Calculated properties

compound & space group & system & method & result \\
\hline
rhombohedral Sc₃AlO₆ & R3, no. 146 & neutral F interstitial defect, 40 atoms per supercell & r2SCAN+D3(BJ) & total spin moment m_s of the cell 1 Bohr magnetons; largest atomic spin magnetic moment 0.152 Bohr magnetons \\
orthorhombic Ga₂AlAs₃ (010) surface & Imm2, no. 44 & t_film = 12.1 Å & PBE+rVV10L & electron affinity 4.24 eV \\